Calculated properties

Calculations on one impact of a neutral 25 eV Ar atom on freestanding monolayer h-BN (0° incidence (along the surface normal), flight line 0.08 Å from N and 1.38 Å from B in the top plane, slab temperature 0 K, depth = distance below the highest host atom, negative if above) with r2SCAN molecular dynamics (remark: one trajectory, not a mean) yield an instantaneous separation r between the projectile and its nearest neighbour at 1.2 fs of 3.37 Å, an instantaneous separation r between the projectile and its nearest neighbour at 7.1 fs of 2.73 Å, an instantaneous separation r between the projectile and its nearest neighbour at 13 fs of 2.12 Å, an instantaneous separation r between the projectile and its nearest neighbour at 20.6 fs of 1.73 Å, an instantaneous separation r between the projectile and its nearest neighbour at 42.1 fs of 2.25 Å and an instantaneous separation r between the projectile and its nearest neighbour at 82.1 fs of 2.19 Å.
Calculations on one impact of a neutral 35 eV Ar atom on rearranged form of bare β-Si3N4(0001) (incident along the normal, aimed at a point 0.1 Å from the middle of the widest gap between the top atoms, on a line that passes 0.24 Å from N 1.7 Å below the top and 1.54 Å from Si 1.9 Å below the top, slab at 0 K, depths below the host's highest atom, negative above it) with r2SCAN molecular dynamics (remark: one trajectory, not a mean) yield an instantaneous separation r between the projectile and its nearest neighbour at 48.2 fs of 2.31 Å, an instantaneous separation r between the projectile and its nearest neighbour at 90 fs of 2.81 Å, an instantaneous separation r between the projectile and its nearest neighbour at 162.4 fs of 2.69 Å, an instantaneous separation r between the projectile and its nearest neighbour at 184.4 fs of 2.46 Å, an instantaneous separation r between the projectile and its nearest neighbour at 200.2 fs of 2.76 Å and an instantaneous separation r between the projectile and its nearest neighbour at 229.6 fs of 3.69 Å.